{"formula": "the aqueous cleavage of the Si-O bond of SiF3-OSi(OH)3 (a cluster model of SiO2) by HF2⁻", "case": "1 further explicit water, etchant at 1 mol/L, associative path", "xc": "ωB97M-V/C-PCM//B3LYP-D4", "remark": "this method missed its lab check; with so few waters the separated reactants lie too high, so the etchant seems too reactive", "ΔG of the reactant complex vs. separated reactants (25 °C) [kJ/mol]": 3.0, "first transition-state free energy referenced to the reactants at infinite separation (silicon–fluorine bond formation, 25 °C) [kJ/mol]": 5.2, "Gibbs free energy of the first intermediate (adduct) relative to the separated reactants at 25 °C [kJ/mol]": -27.8, "G(TS2) − G(separated reactants) for the Si–F bond-forming and H-transfer step at 25 °C [kJ/mol]": -0.4, "second-intermediate free energy referenced to the free reactants (adduct, 25 °C) [kJ/mol]": 0.8, "Gibbs free energy change at 25 °C from the isolated reactants to the third transition state (transfer of hydrogen) [kJ/mol]": 17.6}
{"formula": "aqueous cleavage of the Si-H bond of SiF3-H by F⁻ with NH4⁺", "case": "associative reaction path, 1 M etchant as a preformed complex, 3 added explicit waters", "xc": "ωB97M-V/SMD//B3LYP-D4", "remark": "this method missed its lab check", "ΔG of the reactant complex vs. separated reactants (25 °C) [kJ/mol]": 29.6, "Gibbs free energy of the first intermediate (adduct) relative to the separated reactants at 25 °C [kJ/mol]": -31.8, "G(TS2) − ΣG(isolated reactants) for the Si–O bond-forming step at 25 °C [kJ/mol]": -15.3, "second-intermediate free energy referenced to the free reactants (adduct, 25 °C) [kJ/mol]": -19.2, "Gibbs energy of the third transition state relative to the separated reactants (Si-H breaks and 3 H transfers, 25 °C) [kJ/mol]": 35.9, "Gibbs free energy of the product complex relative to the separated reactants at 25 °C [kJ/mol]": -118.0}
{"formula": "the aqueous cleavage of the Ti-O bond of Ti(OH)3-OTi(OH)3 (a cluster model of TiO2) by F⁻", "case": "4 further explicit waters, etchant at 1 mol/L, a path on which the metal first binds the new group", "xc": "ωB97M-V/SMD//B3LYP-D4", "remark": "this method missed its lab check; includes the metal's uptake of water; the metal may hold too few waters; forms with a further bridge, which can be much lower, were left out", "ΔG of the reactant complex vs. separated reactants (25 °C) [kJ/mol]": 5.8, "first transition-state free energy referenced to the reactants at infinite separation (titanium–fluorine bond formation, 25 °C) [kJ/mol]": 6.7, "relative free energy of the pre-cleavage intermediate carrying a new non-aqua ligand on the metal (25 °C, sum of isolated reactants set to zero) [kJ/mol]": -22.9, "ΔG of TS2 vs. separated reactants (Ti–O cleavage, 25 °C) [kJ/mol]": 14.4, "Gibbs free energy of the product complex relative to the separated reactants at 25 °C [kJ/mol]": 1.3}
{"formula": "oxidation of the Si–H bond in the silicon cluster model SiH(SiH3)2–H by aqueous H2O2", "case": "microsolvated by 4 additional H2O, c(etchant) = 1 mol/L, oxidation in multiple steps", "xc": "r²SCAN-D4/SMD//B3LYP-D4", "remark": "this method missed its lab check", "ΔG of the reactant complex vs. separated reactants (25 °C) [kJ/mol]": 26.1, "free energy of the adduct intermediate relative to the isolated reactants at 25 °C [kJ/mol]": 95.4, "relative Gibbs energy of TS2 at 25 °C (forming H–O, breaking Si–H and O–O, separated reactants = 0) [kJ/mol]": 100.9, "Gibbs free energy of the product complex relative to the separated reactants at 25 °C [kJ/mol]": -383.0}
{"formula": "the aqueous cleavage of the Si-O bond of Si(OSiH3)(OH)2-OSiH3 (a cluster model of SiO2) by HF2⁻", "case": "4 further explicit waters, etchant at 1 mol/L, associative path", "xc": "LC-ωPBE-D3(BJ)/SMD//B3LYP-D4", "remark": "this method missed its lab check", "ΔG of the reactant complex vs. separated reactants (25 °C) [kJ/mol]": 13.9, "ΔG at 25 °C from the separated reactants to the first transition state (Si–F bond formation with hydrogen transfer) [kJ/mol]": 51.9, "Gibbs free energy of the first intermediate (adduct) relative to the separated reactants at 25 °C [kJ/mol]": 35.5, "G_rel of the 2nd TS (H transfer, 25 °C, reference: reactants at infinite separation) [kJ/mol]": 41.3, "second-intermediate free energy referenced to the free reactants (adduct, 25 °C) [kJ/mol]": 39.0, "Gibbs free energy of TS3 (Si-O bond cleavage) relative to the separated reactants at 25 °C [kJ/mol]": 43.3}
{"formula": "the aqueous oxidation of the Si-Si bond of Si(OH)3-SiH2BH3⁻ (a cluster model of boron-doped silicon) by peracetic acid", "case": "3 further explicit waters, etchant at 1 mol/L, multistep oxidation", "xc": "ωB97M-V/SMD//B3LYP-D4", "remark": "this method missed its lab check", "ΔG of the reactant complex vs. separated reactants (25 °C) [kJ/mol]": 14.2, "first transition-state free energy referenced to the reactants at infinite separation (silicon–oxygen bond formation, 25 °C) [kJ/mol]": 89.6, "Gibbs free energy of the first intermediate (adduct) relative to the separated reactants at 25 °C [kJ/mol]": 85.5, "second-intermediate free energy referenced to the free reactants (adduct, 25 °C) [kJ/mol]": 58.8, "Gibbs energy of the third transition state relative to the separated reactants (Si-O forms, Si-Si breaks, O-O breaks and 2 H transfers, 25 °C) [kJ/mol]": 81.6, "Gibbs free energy of the product complex relative to the separated reactants at 25 °C [kJ/mol]": -543.1}
{"formula": "Ge-Ge bond oxidation of Ge(GeH3)2(OH)-GeH3 (germanium cluster model) by H2O2 with F⁻ in aqueous solution", "case": "nonconcerted oxidation, 3 additional explicit H₂O, 1 M preformed etchant complex", "xc": "LC-ωPBE-D3(BJ)/SMD//B3LYP-D4", "remark": "this method missed its lab check", "ΔG of the reactant complex vs. separated reactants (25 °C) [kJ/mol]": 8.0, "free energy of the adduct intermediate relative to the isolated reactants at 25 °C [kJ/mol]": 76.4, "TS2 free energy relative to the sum of the isolated reactants (Ge-O forms as Ge-Ge and O-O break with H transfer, T = 25 °C) [kJ/mol]": 151.6, "Gibbs free energy of the product complex relative to the separated reactants at 25 °C [kJ/mol]": -351.5}
{"formula": "breaking of the Si-C bond by H2O attack on Si(OH)3-CH3 (a molecular model of low-k organosilicate) in aqueous media", "case": "6 additional explicit waters, pure water, dissociative mechanism", "xc": "r²SCAN-D4/SMD//B3LYP-D4", "remark": "this method missed its lab check", "ΔG of the reactant complex vs. separated reactants (25 °C) [kJ/mol]": 2.9, "Gibbs energy of the first transition state relative to the separated reactants (Si-C breaks and 3 H transfers, 25 °C) [kJ/mol]": 168.3, "free energy of the bond-cleaved intermediate (no replacement group bound) with respect to the isolated reactants at 25 °C [kJ/mol]": 100.3, "Gibbs free energy of the product complex relative to the separated reactants at 25 °C [kJ/mol]": -85.7}
{"formula": "Si–Ge bond scission in aqueous SiH2(OH)-GeH3, a molecular model of SiGe, by H2O with the aid of NH3", "case": "associative pathway, 3 additional explicit waters, etchant concentration 1 mol/L", "xc": "ωB97M-V/SMD//B3LYP-D4", "remark": "this method missed its lab check", "ΔG of the reactant complex vs. separated reactants (25 °C) [kJ/mol]": 20.9, "ΔG at 25 °C from the separated reactants to the first transition state (Si–O bond formation with hydrogen transfer) [kJ/mol]": 49.0, "Gibbs free energy of the first intermediate (adduct) relative to the separated reactants at 25 °C [kJ/mol]": 40.5, "ΔG of TS2 vs. separated reactants (Si–Ge cleavage, 25 °C) [kJ/mol]": 42.8, "free energy of intermediate 2, with the bond cleaved and a new group on the centre, relative to the isolated reactants at 25 °C [kJ/mol]": 4.4, "Gibbs free energy change at 25 °C from the isolated reactants to the third transition state (transfer of hydrogen) [kJ/mol]": 21.6}
{"formula": "the aqueous cleavage of the Ge-Ge bond of GeH2(GeH3)-GeH3 (a cluster model of germanium) by HF", "case": "4 further explicit waters, etchant at 1 mol/L, direct path with no adduct", "xc": "r²SCAN-D4/SMD//B3LYP-D4", "remark": "this method missed its lab check", "ΔG of the reactant complex vs. separated reactants (25 °C) [kJ/mol]": 27.3, "Gibbs free energy of the product complex relative to the separated reactants at 25 °C [kJ/mol]": 43.6}
{"formula": "the aqueous cleavage of the Si-N bond of Si(SiH3)2(NH2)-NHSiH3 (a cluster model of silicon-rich nitride) by HF2⁻", "case": "3 further explicit waters, etchant at 1 mol/L, associative path", "xc": "LC-ωPBE-D3(BJ)/SMD//B3LYP-D4", "remark": "this method missed its lab check", "ΔG of the reactant complex vs. separated reactants (25 °C) [kJ/mol]": 24.2, "Gibbs free energy of the first intermediate (adduct) relative to the separated reactants at 25 °C [kJ/mol]": -18.7, "G(TS2) − ΣG(isolated reactants) for the Si–F bond-forming step at 25 °C [kJ/mol]": 36.1, "second-intermediate free energy referenced to the free reactants (adduct, 25 °C) [kJ/mol]": 9.4, "relative free energy ΔG of the adduct INT3 at 25 °C with the separated reactants as reference [kJ/mol]": 17.0, "G(TS4) − G(separated reactants) for H transfer at 25 °C [kJ/mol]": 33.6}
{"formula": "Ge–Si bond cleavage in GeH(SiH3)(OH)-SiH3 (a cluster model of SiGe) by HF together with H3O⁺ in aqueous solution", "case": "3 additional explicit water molecules, 1 M preassociated etchant, direct pathway without adduct formation", "xc": "LC-ωPBE-D3(BJ)/SMD//B3LYP-D4", "remark": "this method missed its lab check", "ΔG of the reactant complex vs. separated reactants (25 °C) [kJ/mol]": 8.7, "Gibbs energy at 25 °C of the activated complex (formation of Ge–F, rupture of Ge–Si, 3 hydrogen transfers) taking the separated reactants as zero [kJ/mol]": 164.2, "Gibbs free energy of the product complex relative to the separated reactants at 25 °C [kJ/mol]": -3.1}